## Ge1 Sn1 Tb1 (Cmcm)
r2SCAN results
average Bader volume of Tb: 18.2 Å^3
average Bader volume of Sn: 28.0 Å^3
average Bader volume of Ge: 25.4 Å^3

## Au8 Pt4 Y1 (I4/mmm)
r2SCAN results
average Bader volume of Y: 15.3 Å^3
average Bader volume of Pt: 17.2 Å^3
average Bader volume of Au: 19.4 Å^3

## Al1 N1 Sc3 (Pm-3m)
r2SCAN results
average Bader volume of Sc: 11.9 Å^3
average Bader volume of Al: 35.3 Å^3
average Bader volume of N: 14.4 Å^3

## F1 In1 O4 Se1 (C2/m)
r2SCAN results
average Bader volume of In: 11.4 Å^3
average Bader volume of Se: 8.2 Å^3
average Bader volume of O: 17.2 Å^3
average Bader volume of F: 16.2 Å^3

## olivine lithium manganese arsenate
r²SCAN+U results
average Bader volume of Li: 3.2 Å^3
average Bader volume of Mn: 10.4 Å^3
average Bader volume of As: 7.7 Å^3
average Bader volume of O: 15.0 Å^3

## Ga2 O14 P4 Sr1 (P-1)
r2SCAN results
average Bader volume of Sr: 17.9 Å^3
average Bader volume of Ga: 6.7 Å^3
average Bader volume of P: 2.7 Å^3
average Bader volume of O: 14.7 Å^3

## C5H4CdN10 (P-1)
r²SCAN+rVV10 results
average Bader volume of Cd: 15.1 Å^3
average Bader volume of C: 8.4 Å^3
average Bader volume of N: 14.1 Å^3
average Bader volume of H: 5.7 Å^3

## La2Ni4PtSb3 (P-4m2)
r2SCAN results
average Bader volume of La: 21.4 Å^3
average Bader volume of Ni: 14.6 Å^3
average Bader volume of Pt: 22.4 Å^3
average Bader volume of Sb: 23.5 Å^3